[DD-RSH-CAM] α-quartz SiO2, platinum substituting for silicon: distance from the Pt atom to its nearest neighbour, O (charge +2) = 1.74 Å, displacement of the Pt atom from the lattice site (charge +2) = 0.22 Å, distance from the Pt atom to its nearest neighbour, O (charge +1) = 1.80 Å, displacement of the Pt atom from the lattice site (charge +1) = 0.17 Å, distance from the Pt atom to its nearest neighbour, O (charge 0) = 1.88 Å, displacement of the Pt atom from the lattice site (charge 0) = 0.01 Å